{"formula": "BaAgF5", "sg": "P-1", "case": "(010) slab, 13.5-Å-thick slab", "xc": "DFT-r2SCAN", "average nearest-neighbor distance [angstrom]": 2.090, "film thickness t from the outermost nuclear positions [angstrom]": 12.99, "closest atom–atom distance [angstrom]": 1.879}
{"formula": "Cu4MnSe4", "sg": "I-42m", "case": "neutral Mn vacancy, 36-atom cell", "xc": "DFT-HSE06", "total spin moment per cell [μ_B]": 7.254, "highest spin moment of any atom [μ_B]": 4.151}
{"formula": "Ti4Co3Pd", "sg": "R-3m", "case": "neutral Co vacancy (14-fold site), 32-atom cell, from the pure elements", "xc": "r2SCAN+rVV10", "remark": "doubtful", "defect formation enthalpy ΔH_f [eV]": 1.7}
{"formula": "rutile ruthenium oxide", "case": "N substitutional on O, 1 of 16 replaced", "xc": "TPSS", "density of states within about 0.4 eV of the Fermi energy [states/eV per atom]": 0.636}
{"formula": "Cu2ZnGeS2Se2", "sg": "Pmn21", "case": "(110) slab, 10.0-Å-thick slab", "xc": "DFT-r2SCAN", "average nearest-neighbor distance [angstrom]": 2.277, "film thickness t from the outermost nuclear positions [angstrom]": 9.116, "closest atom–atom distance [angstrom]": 2.210}
{"formula": "lithia", "sg": "P42/mnm", "case": "(101) slab, 12.4-Å-thick slab", "xc": "DFT-r2SCAN", "surface energy [J m-2]": 0.9}
{"formula": "Ga6AlAs7", "sg": "I-4m2", "case": "S substitutional on As (site 4 of 4), 1 of 14 replaced", "xc": "DFT-r2SCAN", "substitution energy [eV]": 0.5}
{"formula": "Pd3Ni", "sg": "P63/mmc", "case": "(0001) surface, 6.6 Å film", "xc": "DFT-PBEsol", "surface energy [J m-2]": 1.7}
{"formula": "CoAgAl2", "sg": "P-3m1", "xc": "PET-OMat-S (machine-learned potential)", "single-crystal elastic constant C44 [GPa]": 56.76, "Poisson's ratio from the Hill-averaged bulk and shear moduli": 0.277, "longitudinal sound velocity v_l (polycrystalline) [km/s]": 5.260, "shear sound speed (polycrystalline) [km/s]": 2.919, "Debye temperature from elastic constants [K]": 396.9}
{"formula": "CaZn2", "sg": "P63/mmc", "case": "neutral Zn monovacancy (12-fold site), 36-atom simulation cell", "xc": "r2SCAN+D3(BJ)", "density of states within about 0.4 eV of the Fermi energy [states/eV per atom]": 0.429}
{"formula": "NaAlSe2", "sg": "C2/m", "xc": "DFT-r2SCAN", "heat of formation [eV/atom]": -1.2}
{"formula": "Ti5Sn2", "sg": "C2/m", "case": "Nb substitutional on Ti (site 1 of 3), 1 of 20 replaced", "xc": "r2SCAN+D3(BJ)", "density of states within about 0.4 eV of the Fermi energy [states/eV per atom]": 1.020}